Computed values

compound; symmetry; system; functional; remark; result
CoNiPt2; Pmmm; -; DFT-r2SCAN; -; "L* 86; CIE a* 0.00; b* value 1; C* (CIELAB color) 1"
triclinic PbOsF₇; P1̄, no. 2; -; r2SCAN+rVV10; -; "energy above the convex hull 0.0 meV/atom; cohesive energy (E_coh) 4.26 eV atom⁻¹; mass per unit volume 7.35 g/cc; formation energy E_f calculated with spin–orbit coupling (SOC) -2.226 eV atom⁻¹"
orthorhombic Sc₄Ni₁₃C₄; Cmmm, no. 65; -; DFT-r2SCAN; -; "free-carrier plasma frequency 2.15 eV; v_F,rms 2.08 ×10⁵ m/s; product of electrical resistivity ρ and carrier mean free path λ 24.0 ×10⁻¹⁶ Ω m²; min. plasma freq. 1.97 eV; maximum plasma frequency 2.34 eV; resistivity scaling figure of merit ρλ for the best axis 22.6 ×10⁻¹⁶ Ω m²"
triclinic Na₂Ni₂USe₄; P1̄, no. 2; -; DFT-r2SCAN; -; electronic density of states at the Fermi level N(E_F) 0.27 per eV per atom
orthorhombic Sc₈InAl₂; Immm, no. 71; -; DFT-r2SCAN; -; "mean Bader basin volume V_Bader of Sc 16.2 Å3; mean Bader basin volume V_Bader of In 42.0 Å3; mean Bader basin volume V_Bader of Al 39.2 Å3"
rhombohedral K₃PaPu₃Se₈; R3̄m, no. 166; -; r2SCAN+rVV10; -; "energy above the convex hull 11 meV/atom; cohesive energy (E_coh) 4.62 eV atom⁻¹; mass per unit volume 5.95 g/cc; formation energy E_f calculated with spin–orbit coupling (SOC) -1.775 eV atom⁻¹"
orthorhombic nickel sulfate (NiSO₄); Pnma, no. 62; -; r2SCAN+U; -; "nickel 3d occupation number per atom 8.2; VBM-referenced center of mass of the occupied Ni 3d partial DOS -2.55 eV; sulfur 3p occupation number per atom 1.2; VBM-referenced center of mass of the occupied S 3p partial DOS -6.56 eV; oxygen 2p occupation number per atom 4.9; VBM-referenced center of mass of the occupied O 2p partial DOS -3.35 eV"
trigonal RbNaPuCl₆; P3̄1c, no. 163; -; r2SCAN+U; -; "abs(C_Q) for Na 0.446 MHz; Na NQR frequency ν_NQR (highest line) 0.232 MHz; zz component of the Cl electric-field-gradient tensor in its principal axis system 5.93 ×10²¹ V/m²; EFG asymmetry parameter η at the Cl site 0.31; abs(C_Q) for Cl 11.7 MHz; Cl NQR frequency ν_NQR (highest line) 5.95 MHz"
hexagonal YIrP; P6₃/mmc, no. 194; -; DFT-r2SCAN; -; electronic density of states at the Fermi level N(E_F) 0.57 per eV per atom
SrZrV2O8; P-3m1; -; DFT-r2SCAN; -; "closest V–O contact distance 1.63 angstrom; closest Zr–O contact distance 2.08 angstrom; closest Sr–O contact distance 2.65 angstrom"
SrIr2PdGa4; R-3m; -; DFT-r2SCAN; -; "gallium 4p occupation number per atom 2.2; E_F-referenced center of mass of the occupied Ga 4p partial DOS -3.71 eV"
orthorhombic Mg₂Ni₃Ga₄; Fmmm, no. 69; -; DFT-r2SCAN; -; "magnetic polarization J 0.017 T; DOS spin polarization at E_F -6 %"
C15 HfMo₂; -; -; DFT-r2SCAN; -; bulk elastic modulus 205 GPa
orthorhombic CaPd₃Al₅; Cmcm, no. 63; -; DFT-r2SCAN; -; maximum ρλ over the transport axes 33.1 ×10⁻¹⁶ Ω m²
rhombohedral Pd₃AuSn₆; R3̄m, no. 166; recoil-free γ-ray resonance absorption by tin-119; DFT-r2SCAN; -; average Mössbauer isomer shift (IS) referenced to CaSnO₃ or SnO₂ 2.18 mm/s
RbF·H2O; Pnma; -; DFT-r2SCAN; -; bulk elastic modulus 22 GPa
monoclinic Y₃Sc₄S₈; C2/m, no. 12; -; DFT-r2SCAN; -; "Y 4d partial density of states at the Fermi level per eV per Y atom 0.48; Sc 3d partial density of states at the Fermi level per eV per Sc atom 0.88; S 3p partial density of states at the Fermi level per eV per S atom 0.058"
trigonal Ba₃ScSn₂O₉; P3̄m1, no. 164; -; DFT-HSE06; -; calculated energy gap for one spin direction 4.73 eV
orthorhombic Mg₁₄GaBi; Amm2, no. 38; -; DFT-r2SCAN; metallic, and in good metals electrons carry most of the heat; "ratio of bulk modulus to shear modulus 2.33; longitudinal speed of sound 4.78 km/s; transverse sound velocity 2.50 km/s; average speed of sound 2.80 km/s; θ_Debye 294 K; κ_L,min 0.68 W/m·K"
K2AcNpS4; P2/m; -; r2SCAN+rVV10; -; CBM effective mass 0.75 m_0
orthorhombic Ca₂Ga₂Sn₂O₉; Pbcn, no. 60; -; DFT-HSE06; -; "calculated minimum direct band gap 4.24 eV; bandgap calculated with spin–orbit coupling (SOC) 4.24 eV; calculated SOC-corrected minimum direct gap 4.24 eV"
monoclinic manganese dihydrogen diphosphate (MnH₂P₂O₇); C2/c, no. 15; -; r2SCAN+U; -; "shear modulus μ 33.9 GPa; elastic modulus 86.1 GPa; Poisson's ratio σ 0.27; mass per unit volume 2.96 g/cc; bulk modulus B 59.2 GPa; A^U 0.99"
tetragonal V₄CoIr₃; I4/mmm, no. 139; -; DFT-r2SCAN; -; E_f -0.43 eV atom⁻¹
rhombohedral LaPd₆Al₁₂; R3̄m, no. 166; -; DFT-r2SCAN; -; volume per atom 17.0 Å³ per atom
rhombohedral ScAlF₆; R3̄, no. 148; -; DFT-r2SCAN; -; bulk elastic modulus 21 GPa
orthorhombic Sc₅ZrRu₆; Immm, no. 71; -; DFT-r2SCAN; -; E_f -0.61 eV atom⁻¹
ZrTiN2; I41/amd; -; DFT-r2SCAN; -; "zz component of the Zr electric-field-gradient tensor in its principal axis system 2.55 ×10²¹ V/m²; EFG asymmetry parameter η at the Zr site 0.00; abs(C_Q) for Zr 10.9 MHz; Zr NQR frequency ν_NQR (highest line) 3.26 MHz; zz component of the Ti electric-field-gradient tensor in its principal axis system -2.10 ×10²¹ V/m²; EFG asymmetry parameter η at the Ti site 0.00"
tetragonal TiMoPt₂; P4/mmm, no. 123; -; DFT-r2SCAN; -; "volume-normalized absorption cross section of a small nanosphere in water (400–700 nm) 9.8 μm²/μm³; volume-normalized absorption cross section of a small nanosphere in water (700–1350 nm) 3.8 μm²/μm³"
rhombohedral Ca₃GaN₃; R3m, no. 160; -; r2SCAN shifted to the HSE06 gap; -; "ordinary refractive index at 589 nm 2.47; n_c(589 nm) 2.22"
orthorhombic Zn₃CoO₄; Pmn2₁, no. 31; -; r2SCAN+U shifted to the HSE06 gap; -; "calculated E_onset − E_g 0.21 eV; E_onset (direct absorption, α = 10/μm) 3.62 eV; direct optical absorption coefficient α at λ = 589 nm 0.00 per μm; ideal solar conversion efficiency of a 0.5 micron thick PV cell without phonon-assisted absorption 13.9 %"
CaLa2N; P-3m1; -; r2SCAN+rVV10; -; "L* 76; CIE a* 0.00; b* value 19; C* (CIELAB color) 19"
Bi3SbSe6; P21/m; -; r2SCAN+rVV10; -; CBM effective mass 0.27 m_0